At the DFT-HSE06 level, GaIn7P5Sb3 (space group R3m) (+1.5% biaxial (0001) strain at constant perpendicular cell length) shows a calculated E_gap of 0.00 eV. According to DFT (LDA), ordered Sn0.75Ge0.25O2 (space group Immm) ((001)-plane biaxial strain: -0.8%) has a calculated E_gap of 0.99 eV. At the r2SCAN+rVV10 level, Lu2O3 (lutetium oxide) (space group Cmcm) shows a calculated E_gap of 2.95 eV. As measured, Lu2O3 (Ia-3) has a band gap of 5.5 eV. At the HISS level, C8H12 (space group C2/c) (at 2 GPa) shows a calculated E_gap of 7.95 eV. According to DFT (LDA), Hf3Ta5 (space group P4/mmm) has a calculated E_gap of 0.00 eV. At the evGW@r2SCAN level, Sr3WO6 (tristrontium tungstate) (space group C2/m) shows a calculated E_gap of 5.46 eV. According to PBEsol+DMFT, NiSe2 (nickel diselenide) (space group P-3m1) has a calculated E_gap of 0.00 eV. According to r2SCAN+rVV10, Mo3B4 (space group Immm) has a calculated E_gap of 0.00 eV. According to GW (G₀W₀@r2SCAN), Pb2Cd4Se3Te3 (space group Cm) has a calculated E_gap of 1.55 eV. According to HISS, RuNb7 (space group I4/mmm) has a calculated E_gap of 0.00 eV. At the DFT-PBEsol level, SnZnAg2S3Te (space group Cm) (100% unlike-species pairs, Cm ordering) shows a calculated E_gap of 0.00 eV. At the DFT-HSE06 level, BAl6As6Sb (space group R3m) (in the BAl6P6Sb lattice) shows a calculated E_gap of 0.00 eV.